Sr2Cu3O4Cl2(001) (I4/mmm, #139) by DFT (r2SCAN) -> E_vac − E_VBM 5.03 eV